DFT results

- In5Bi2Te (space group I4/mcm), (114) surface: r2SCAN+rVV10 work function 4.26 eV
- FeCoB(113) slab (space group Fmmm): DFT (r2SCAN) work function 4.73 eV
- 3R-MoSe2, Cl interstitial: the study of a defect (r2SCAN+rVV10, against HSE06's band edges) defect's formation energy in mid-gap, under the growth that favours it 3.70 eV, interstitial's formation energy in mid-gap, from its element 2.50 eV
- rock-salt ScSb (space group Fm-3m): r2SCAN+rVV10 surface energy of the lowest termination of the easiest face 0.75 J/m², work function of the lowest termination of the easiest face 4.33 eV